Computed values

formula, system, functional, remark, nuclear quadrupole interaction constant C_Q(¹¹⁵In) [MHz]
low-density non-crystalline InGaZnO4 (mass density 4.75 g/cm³), "In atom (bonded to 5 O; to 6 O without the defect; 2.57 Å from the defect) at an O vacancy (charge 0; the missing O was bonded to 2 In, 1 Ga and 1 Zn; nearest metals Zn at 1.8 Å, Ga at 1.9 Å, In at 2.6 Å, In at 2.6 Å and Ga at 3.3 Å)", LAK on r2SCAN geometries, "such values missed their lab check, which had only other elements; a learned potential made the glass", 246